## Ru deposition on an Ru(0001) substrate by thermal ALD with sequential exposures to RuCl4 and then CH3CH2OH, doses: 10 Pa for 2 s then 100 Pa for 10 s, with 5 s purges
a mean-field microkinetic model on r²SCAN+rVV10//rev-vdW-DF2 (worse than guessing on published processes) results
remark: this model missed its lab check; the precursor may be bound too weakly, as this method favours another spin; unlimited, CVD-like growth from an endless supply of gas
net number of Ru atoms deposited per unit area per cycle at 300 °C: 0.80 atoms/nm²

## single gas-phase pair of neutral Ar and Ge atoms, lowest state found, impact parameter b = 0, vs. E<sub>cm</sub>
scalar-relativistic PBE0 results
remark: not checked against measurements
minimum internuclear distance at a collision energy of 1 eV: 2.153 angstrom
minimum internuclear distance at a collision energy of 3 eV: 1.884 angstrom
minimum internuclear distance at a collision energy of 10 eV: 1.577 angstrom
minimum internuclear distance at a collision energy of 30 eV: 1.302 angstrom
minimum internuclear distance at a collision energy of 100 eV: 1.000 angstrom
minimum internuclear distance at a collision energy of 300 eV: 0.736 angstrom

## gas-phase protolysis Nb((CH3)3CN)(N(CH3)2)3 + HCl → Nb((CH3)3CN)(N(CH3)2)2Cl + HN(CH3)2
PW6B95-D3(BJ)//ωB97X-D3(BJ) results
remark: the same calculation in ωB97M-V missed its lab check on transition metals' reaction enthalpies
enthalpy of reaction at 298 K: -100.7 kJ/mol

## gaseous ZnS, name: zinc monosulfide
ωB97M-V without VV10//ωB97X-D3(BJ) results
molecular dipole moment: 5.65 D

## CHCHCCH* on Al-terminated θ-CuAl<sub>2</sub>(001)
rev-vdW-DF2 results
remark: this method missed its lab check
formation energy w.r.t. CH<sub>4</sub>(g) + H<sub>2</sub>(g): 4.82 eV

## β-silicon nitride, S<sub>N</sub>, N site surrounded by 3 Si atoms averaging 1.74 Å away, m<sub>tot</sub>(q = -1) = 0 μB, m<sub>tot</sub>(q = -2) = 1 μB, q = -1 not in its ground-state configuration
r2SCAN results
remark: it has rearranged away from the named sites; one charge is never the lowest (negative U); such barriers missed their lab check, and real ones can be far lower
Marcus electron-capture barrier, q = -1: 0.01 eV
ΔE<sub>b</sub> for h⁺ capture (Marcus), initial charge state -2: 1.29 eV

## Si(100)-(2×1), with one H on each dimer atom, etch step (*Ge)2(*GeH)SiH + HCl(g) → (*Ge)2SiHCl + *GeH2 (HCl breaking the Si-Ge dimer bond; Ge in place of three of the site's Si neighbours), 1.18 nm² cell
ωB97M-V//r²SCAN+rVV10 results
remark: not checked against measurements
initial-state adsorption energy E<sub>ads</sub> (negative values indicate binding): -0.15 eV
reaction energy from the separated reactants to the product: -0.89 eV

## gaseous AlCl(OEt), name: chloro(ethoxo)aluminium
PBE0-D3(BJ)//ωB97X-D3(BJ) results
remark: not checked against measurements
ionization energy without geometry relaxation: 8.61 eV
IE_ad: 7.23 eV
vertical electron affinity: 1.36 eV
electron affinity E(optimized neutral) − E(optimized anion): 1.86 eV
VDE of the anion: 2.37 eV

## Hf<sub>5</sub>Ir<sub>3</sub> intermetallic (P6<sub>3</sub>/mcm, hexagonal), DFT-r2SCAN optimised crystal structure
r²SCAN + SOC + Boltzmann transport with a constant mean free path results
remark: the same calculation in r2SCAN missed its lab check; so anisotropic that a polycrystal's value can lie far from the mean
single-band carrier concentration at 295 K from the absolute value of the mean R<sub>H</sub>: 1.24 ×10²² cm⁻³
ratio of Hall mobility to mean free path (in nm) at 295 K: 1.98 cm²/(V s)

## near-interface oxygen vacancy in a-HfO<sub>2</sub>/a-InGa<sub>3</sub>Zn<sub>2</sub>O<sub>8</sub>, 0.7 Å into the amorphous InGa3Zn2O8 from interface 1, total charge 0, reaction: the O vacancy + H2 → 2 H on its cations
RPBE + transition-state theory with a kT/h prefactor results
remark: one path at one site in one model; an end point may not be fully relaxed; more than one step, with one saddle converged; not checked against measurements
log10(k<sub>f</sub>/s⁻¹) with zero-point energy correction at 125 °C: -3.5
log10(k<sub>f</sub>/s⁻¹) with zero-point energy correction at 400 °C: 3.4

## single Co adatom at a type-A step edge (square microfacet) of Al(111)
transition-state theory on RPBE with r²SCAN+rVV10's prefactor results
remark: the same calculation in r2SCAN+rVV10 missed its lab check on barriers; the adatom is metastable, as it's lower once it enters or rearranges the surface; the prefactor is assumed, and may be tenfold off
Γ<sub>ex</sub> per path for step descent at 25 °C: 1e+09 s⁻¹
Γ<sub>ex</sub> per path for step descent at 100 °C: 5.3e+09 s⁻¹
Γ<sub>ex</sub> per path for step descent at 250 °C: 3.4e+10 s⁻¹
Γ<sub>ex</sub> per path for step descent at 400 °C: 9.5e+10 s⁻¹

## amorphous InGaZnO<sub>4</sub> (a-InGaZnO<sub>4</sub>), Ga atom (neighbours O at 1.85, 1.86 and 1.87 Å; nearest metal Zn at 2.87 Å; 3.91 Å from the defect) with the most spin in its sphere at an O vacancy (charge +1; the missing O was bonded to 2 Ga and 1 Zn; nearest metals Ga at 2.3 Å, Zn at 2.7 Å, Ga at 3.2 Å, Ga at 3.3 Å and Zn at 3.5 Å)
LAK on r²SCAN geometries results
remark: not checked against measurements; a learned potential made the glass; the isotropic part lacks core polarization; this form is never the stable one in HSE06
a<sub>iso</sub> for ⁶⁹Ga: 1339 MHz
principal value of A(⁶⁹Ga) with the smallest magnitude: 1272 MHz
intermediate-magnitude ⁶⁹Ga A-tensor principal component: 1273 MHz
⁶⁹Ga HFC tensor principal value of greatest magnitude: 1472 MHz

## hydroxylated α-Al2O3(0001), with 15.3 bridging OH per nm², surface O atom (bonded to 2 Al, and to Al of the adsorbate; level with the adsorbate-free surface's top heavy atom) beside the adsorbed product of the step O-H* + AlCl3 → O-AlCl2* + HCl, coverage 0.73 per nm²
PBEsol ΔSCF on r²SCAN+rVV10 geometries results
remark: its lab check passed, but had no case like this; the product may have lower forms
oxygen 1s ionisation energy referred to the adsorbate-free surface's vacuum level after calibration against a single measured line: 534.21 eV
O 1s CLS relative to the substrate component: -0.13 eV

## gaseous Ru, name: ruthenium atom
ωB97M-V//ωB97X-D3(BJ) results
remark: not checked against measurements; an atom's spin-orbit lowering may be too small
electron affinity E(optimized neutral) − E(optimized anion): 0.95 eV

## O<sub>3</sub> on clean NiAl(110), coverage 1.08 per nm², reacted: split into 3 × O (on Al and Ni), 2 O-O bonds opened
vdW-DF2 results
remark: the same calculation in r2SCAN+rVV10 missed its lab check; other products may be lower
reactive adsorption energy E<sub>ads</sub> vs. gas-phase adsorbate (more negative = stronger binding): -12.01 eV

## amorphous In-Ga oxide (In:Ga = 1:1), Ga atom (bonded to 5 O; 3.80 Å from the defect) at interstitial H (charge -1; as H on metal; nearest metals In at 1.8 Å, Ga at 2.1 Å, In at 2.3 Å, Ga at 3.3 Å and In at 3.4 Å)
LAK on r²SCAN geometries results
remark: such values missed their lab check; a learned potential made the glass; usually not the lowest form at this charge
quadrupole interaction constant C_Q of the ⁷¹Ga nucleus: 11.3 MHz

## a 5-layer stack of BN in Ab Ca Bc Ca Ab stacking, sites lettered from the bottom, anions in capitals
optB86b-vdW results
remark: not checked against measurements
calculated energy gap: 4.20 eV

## gaseous RuF3(OH)⁺, cation of: trifluoro(hydroxo)ruthenium
ωB97M-V//ωB97X-D3(BJ) results
spin multiplicity of the lowest electronic state: 2

## gaseous WO2H, name: hydridodioxotungsten
ωB97M-V//ωB97X-D3(BJ) results
remark: not checked against measurements; a ground state's spin is unsure; spin-contaminated
electron affinity E(optimized neutral) − E(optimized anion): 2.20 eV
VDE of the anion: 2.60 eV

## tetragonal ZrO<sub>2</sub>:Y,Ta (P42/nmc, 6.25% Y and 6.25% Ta relative to all cations), film constrained in plane to the (001) net of the polar phase, biaxially strained by 0%, own lowest-energy orientation, alloy modeled by one Zr<sub>28</sub>Y<sub>2</sub>Ta<sub>2</sub>O<sub>64</sub> SQS
r²SCAN+rVV10 results
theoretical density: 6.282 g/cm^3
effective IR-active phonon frequency: 188 1/cm

## nitrogen atom adsorbed on the (111) surface of rhodium, 3 N adatoms per cell (5.3 nm⁻²), the most weakly bound one in its preferred site while the rest remain adsorbed
rev-vdW-DF2 results
largest shift in a host atom's position caused by all nitrogen atoms in the cell: 0.08 angstrom
host-lattice strain energy per cell due to all N atoms: 0.29 eV

## single gas-phase pair of neutral Mg and Te atoms, lowest state found, E(AB) − E(A) − E(B)
scalar-relativistic CCSD(T) results
remark: not checked against measurements
interatomic potential energy U(r) at r = 1.2 Å: 46.63 eV
interatomic potential energy U(r) at r = 1.3 Å: 31.97 eV
interatomic potential energy U(r) at r = 1.4 Å: 22.06 eV
interatomic potential energy U(r) at r = 1.5 Å: 15.09 eV
interatomic potential energy U(r) at r = 1.6 Å: 10.04 eV
interatomic potential energy U(r) at r = 1.8 Å: 3.689 eV

## one Y atom on free-standing monolayer 1T-TiS2 with two S vacancies, one in each face and as close as they can be, at its deepest site
r²SCAN+rVV10 results
distance from the sheet's mid-plane: 1.67 angstrom
net atomic charge of Y from Bader analysis: 1.96 e
nearest-neighbour Y–S distance: 2.52 angstrom
nearest-neighbour Y–Ti distance: 3.41 angstrom

## SiBr_ads on molybdenum (321)
r²SCAN+rVV10//rev-vdW-DF2 results
remark: the same calculation in rev-vdW-DF2 missed its lab check
E<sub>form</sub> (ref. SiH<sub>4</sub>(g), HBr(g), H<sub>2</sub>(g)): -2.31 eV

## Al(CH3)2BrCl adsorbed on Al-terminated Al3Ta(110)
r²SCAN+rVV10//rev-vdW-DF2 results
remark: the same calculation in rev-vdW-DF2 missed its lab check
reaction energy of formation from solid aluminum and the gases HBr, CH<sub>4</sub>, HCl and H<sub>2</sub>: -2.83 eV

## loss of H⁻ from InH<sub>2</sub>(OH) on gas-phase electron attachment to leave neutral InH(OH)
CCSD(T)//ωB97X-D3(BJ) results
remark: not checked against measurements
thermodynamic threshold energy at 0 K: 2.23 eV

## gaseous WCp2H2⁻, doublet, anion of: bis(cyclopentadienyl)dihydridotungsten
ωB97X-D3(BJ) results
remark: the ion is at best metastable
θ_H-W-H: 76 degrees

## amorphous In-Zn oxide (In:Zn = 1:3), O atom (bonded to 1 In and 4 Zn; 3.39 Å from the defect) at interstitial H (charge +1; as a hydroxyl; nearest metals Zn at 2.5 Å, Zn at 2.5 Å, Zn at 2.5 Å, Zn at 2.6 Å and Zn at 2.7 Å)
r2SCAN results
remark: not checked against measurements; a learned potential made the glass; without the cell's charged background, about 0.2 eV higher per unit of positive charge; with the core hole its sign may differ
O 1s XPS binding energy shift (initial-state approximation) referenced to the mean of all O sites in the defect-free film: 0.04 eV
O 1s BE shift (initial state only, same atom, defective minus pristine): -0.07 eV

## amorphous oxide of In and Zn in the atomic ratio 2:1, O atom (bonded to 2 In and 1 Zn; 3.58 Å from the defect) at an O vacancy holding one H (charge +1; as H on metal; the missing O was bonded to 3 In; nearest metals In at 1.8 Å, In at 2.1 Å, In at 3.5 Å, In at 3.6 Å and In at 3.6 Å)
LAK on r²SCAN geometries results
remark: such values missed their lab check; a learned potential made the glass; includes a lasting rearrangement of the glass
¹⁷O quadrupole coupling constant (C_Q): 4.83 MHz

## monoclinic HfO2 (P21/c), Si on Hf's site next to interstitial F, charge -1, C1 symmetry, atom: the defect's F, with 1 Si and 7 O as neighbours
r2SCAN results
highest single-atom vibrational wavenumber with all other atoms frozen: 817 1/cm
Einstein wavenumber along the intermediate principal axis (all other atoms fixed): 368 1/cm
lowest vibrational wavenumber from the single-atom partial Hessian (all other atoms frozen): 360 1/cm

## one scandium atom on an unsupported 1H-phase WS<sub>2</sub> monolayer with one sulfur vacancy on the upper side, at the energy maximum along the penetration reaction coordinate
r²SCAN+rVV10 results
energy penalty for distorting the sheet: 7.59 eV

## interstitial H near the interface of amorphous HfO2 on amorphous Al2O3, 1.4 Å into the amorphous Al2O3 from interface 2, bonded to 1 O at charge +1, bonded to 2 Hf at charge -1
HISS results
remark: one site in one model; shallow levels aren't counted; its depth differs with its charge
most stable defect charge state with the Fermi energy at the amorphous HfO<sub>2</sub> valence-band edge: 1 e
stable charge q with the Fermi energy at the amorphous HfO<sub>2</sub> conduction-band edge: -1 e